Simulation summary

We ran DFT (r2SCAN) on ZrCr$_{5}$P$_{3}$ in P2$_{1}$/m, No. 11 (remark: metallic, and in good metals electrons carry most of the heat) and found that its bulk-to-shear modulus ratio is 1.34, its v$_{l}$ is 6.66 km/s, its transverse acoustic velocity is 4.07 km/s, its average acoustic velocity is 4.49 km/s, its Debye temperature is 564 K and its minimal lattice thermal conductivity (k$_{min}$) is 1.5 W/mK.
We ran DFT (r2SCAN) on VRhPd in Cmcm, No. 63 (remark: metallic, and in good metals electrons carry most of the heat) and found that its bulk-to-shear modulus ratio is 2.82, its v$_{l}$ is 5.57 km/s, its transverse acoustic velocity is 2.73 km/s, its average acoustic velocity is 3.07 km/s, its Debye temperature is 380 K and its minimal lattice thermal conductivity (k$_{min}$) is 1.1 W/mK.